Sb2Se3 in P21/c by r2SCAN+rVV10 => hole band mass in a direction inclined at 27° to [100] 0.32 m₀, effective mass of holes in the b direction 1.1 m₀, hole effective mass along a direction 26° from [101] 1.5 m₀
orthorhombic Li1 Rb2 Sb1 in Cmcm by r2SCAN+rVV10 => hole effective mass along the a axis 2.8 m₀, m$_h$* (∥ c) 2.8 m₀, effective mass of holes in the b direction 6.5 m₀
rhombohedral Ca1 O12 P3 Sb1 Ti1 in R3c by r2SCAN meta-GGA => hole effective mass m$_h$* in the (001) plane 14 m₀, m$_h$* (∥ c) 11 m₀
monoclinic K2 O7 S2 in C2/c by r2SCAN meta-GGA => m$_h$* (∥ c) 15 m₀, effective mass of holes in the b direction 39 m₀